Computed values

[r2SCAN+rVV10] polar orthorhombic (Pca21) ZrO2 with Se on 6.25% of the anion sites, stress-free, Zr32O60Se4 cell, single domain, axis 1 the long one and 3 along the polarization as counted from fluorite (remark: not checked against measurements): piezo coefficient d33 = -6.4 pm/V, piezo coefficient d31 = -1.6 pm/V, piezo coefficient d32 = -0.9 pm/V, piezo coefficient d15 = -1.7 pm/V, piezo coefficient d24 = 5.9 pm/V, substrate-clamped piezoelectric response d33,f along c = -7.42 pm/V
[ωB97M-V//r2SCAN+rVV10] fluorine-terminated m-ZrO2(-111) with a F surface density of 18.0 nm⁻², reaction Zr(CH3)2* + 2 F* → Zr vacancy + ZrF2(CH3)2(g) at a top Zr atom (originally bonded to already come out onto the surface, 6.4 Å from its site, and has 6 F), surface: rebuilt, cell area: 1.33 nm² (remark: not checked against measurements; includes a rearrangement of the surface; the surface has many rebuilt forms, and lower ones may exist; the surface is metastable, as it has a lower form): E_des of the etch product = 2.26 eV
[r2SCAN-D4/SMD//B3LYP-D4] Si-Si bond-breaking attack of HF2⁻(aq) on the SiH2(OH)-SiH2OH cluster model of silicon, explicit solvation by 3 further H2O, 1 mol dm⁻³ etchant, associative mechanism as an alternative to the lowest route found (remark: this method missed its lab check): Gibbs free energy barrier at 25 °C (largest rise from the reactants or any preceding minimum) = 71.3 kJ/mol
[r2SCAN+rVV10] isolated slab of 6 cation layers cleaved from bulk rutile TiO2 (P42/mnm) along the (101) plane, 2×1 surface supercell (50 Å²), each surface carrying 2 substitutional NH on O sites (remark: not checked against measurements; sensitive to the arrangement of H; the k-mesh can miss a band edge): energy from the valence band maximum to the vacuum level (average of both surfaces) = 6.47 eV, electron affinity χ (two-surface average) = 4.19 eV, calculated E_gap (counting any surface states) = 2.29 eV
[RPBE] Mg at the coincidence interface of Mo(001) with TiN(001), one solute atom per 0.79 nm², matched at 8:9 surface cells, rotated by 45°, TiN strained by -0.7% and -0.7% (remark: the same calculation in r2SCAN missed its lab check; an idealized interface, with no sites tried inside the TiN): Δ(2γ_int) per solute atom in the Rice-Wang model, solute on the Mo fracture surface (negative = embrittling) = -1.24 eV
[r2SCAN+rVV10] initially bare AlN(10-10), after adsorbing 19.4 H per nm², 0.93 nm² cell (remark: a rebuilt layer, which a real surface needn't reach): ⟨q_Bader⟩ before modification, surface N sites taking up 1 added H = -2.45 e, ⟨q_Bader⟩ after modification, surface N coordinated by 1 added H = -2.08 e, avg. N-Al back bond length, surface before modification, intact bonds, surface N with 1 added H = 1.829 angstrom, average backbond length to Al after the modification for surface N bound to 1 of the added H (intact backbonds only) = 1.885 angstrom
[r2SCAN + harmonic transition-state theory] an O vacancy near the interface of amorphous SiO2 on amorphous InGaZnO4, 1.6 Å into the amorphous SiO2 from interface 1, total charge +2, reaction: H in the O vacancy + H on a nearby anion → the vacancy + H2 (remark: one path at one site in one model; an end point may not be fully relaxed; may include a change elsewhere in the stack; more than one step, with one saddle converged; only H's modes are counted; no tunnelling; not checked against measurements): H/D KIE for the reverse step at 125 °C = 1.6, H/D KIE for the reverse step at 400 °C = 1.7
[DFT (r2SCAN)] amorphous-phase In2O3, O atom (bonded to 3 In; 3.18 Å from the defect) at an O vacancy holding two H (charge +2; as one H on metal and a hydroxyl; the missing O was bonded to 4 In; nearest metals In at 1.9 Å, In at 2.2 Å, In at 2.3 Å, In at 2.5 Å and In at 3.7 Å) (remark: not checked against measurements; a learned potential made the glass; without the cell's charged background, about 0.2 eV higher per unit of positive charge; with the core hole its sign may differ): ΔE_B(O 1s, initial state) with respect to the pristine-film O average = -0.03 eV, initial-state ΔBE(O 1s) vs. the same atom without the defect = 0.15 eV
[r2SCAN+rVV10//rev-vdW-DF2] CCHCC* dissociation into CCHC* and C* on Ir(211) (remark: not checked against measurements): reaction energy relative to isolated adsorbed species, without coadsorbate interactions = -0.50 eV
[r2SCAN-D4//ωB97X-D3(BJ)] the gas-phase ion-pair formation e⁻ + RuOBr4 → RuOBr3⁺ + Br⁻ + e⁻ (remark: not checked against measurements): thermochemical reaction threshold ΔE(0 K) = 6.82 eV
[r2SCAN+rVV10] a-SiO2 (4.1 OH/nm²), reaction [C6H4N3]* + Hf(NMe2)4 → NMe2* + [C6H4N3]Hf(NMe2)3 (Hf(NMe2)4 = tetrakis(dimethylamido)hafnium) at a full inhibitor layer of benzotriazole (bound by benzotriazole + OH* → C6H4N3* + H2O; 2.1 per nm²), less one molecule per cell,, A = 1.45 nm² per cell (remark: an unconfirmed saddle; one patch of a glass that a learned potential made; the reference layer relaxed to a lower form; the slab has a lower form): shorter reacting Hf-N distance at the transition state = 2.48 angstrom, reacting Hf-N distance at the transition state (longer of two) = 3.11 angstrom, shorter reacting N-Si distance at the transition state = 1.83 angstrom, reacting N-Si distance at the transition state (longer of two) = 2.57 angstrom
[B2GP-PLYP-D3(BJ)//ωB97X-D3(BJ)] gaseous [CuBr]2, name: copper monobromide dimer (remark: not checked against measurements): adiabatic ionization energy = 8.74 eV, vertical electron affinity = 0.70 eV, AEA with rearrangement upon electron attachment = 1.53 eV, vertical detachment energy of the rearranged negative ion = 2.30 eV
[scalar-relativistic ωB97M-V] isolated system of one neutral yttrium atom and one neutral silver atom, spin treatment: unrestricted, state: lowest found (remark: unlike r2SCAN's): N↑ − N↓ at 0.5 Å separation = 2
[HSE06 on r2SCAN+rVV10 geometries] wurtzite AlN with Zn on 2.08% of the cation sites and O on 2.08% of the anion sites, stress-free, one quasi-random Al47ZnN47O cell, uniform polarization reversal through the layered hexagonal structure (remark: not checked against measurements): polarization switching barrier = 223.4 meV per formula unit
[DFT (r2SCAN)] amorphous In-Ga-Zn oxide (In:Ga:Zn = 3:2:1), Zn atom (bonded to 4 O; 2.67 Å from the defect) at interstitial H (charge -1; as H on metal; nearest metals In at 1.9 Å, In at 1.9 Å, Zn at 2.7 Å, In at 3.2 Å and In at 3.3 Å) (remark: not checked against measurements; a learned potential made the glass; usually not the lowest form at this charge; without the cell's charged background, about 0.2 eV higher per unit of positive charge; with the core hole its sign may differ): ΔE_B(Zn 1s, initial state) with respect to the pristine-film Zn average = 0.16 eV, initial-state ΔBE(Zn 1s) vs. the same atom without the defect = -0.09 eV
[ωB97X-D3(BJ)] gaseous WO2H(OiPr)⁺, doublet, cation of: hydrido(isopropoxo)dioxotungsten: widest angle at tungsten between two W–O bonds = 112 deg